r2SCAN predicts that Co1 Ga2 Zr6 in P-62m, hexagonal has a rms displacement along one axis at 0 K (Zr) of 0.039 Å, a rms displacement along one axis at 0 K (Co) of 0.045 Å and a rms displacement along one axis at 0 K (Ga) of 0.044 Å.